crystal	case	method	remark	standard free energy change ΔG° at 25 °C [kJ mol⁻¹]
aqueous conversion of [Sn(NH3)(OH)(H2O)3]⁺ (roughly square pyramidal, singlet) to [Sn(NH3)(OH)(H2O)2]⁺ (seesaw, singlet)	liquid water as the balancing species	ωB97M-V/SMD//B3LYP-D4 with no outer waters	not checked against measurements	-16.3
aqueous conversion of [In(C9H6NO)(H2O)4]²⁺ (octahedral, singlet, ligand bound by 1 phenolic O and 1 ring N) to [In(C9H6NO)(H2O)5]²⁺ (pentagonal bipyramidal, singlet, ligand bound by 1 phenolic O and 1 ring N)	balanced by liquid water; ligand, in any protonation state: 8-hydroxyquinolinate	ωB97M-V/SMD//B3LYP-D4 with no outer waters	not checked against measurements; a structure keeps a stray imaginary mode	15.4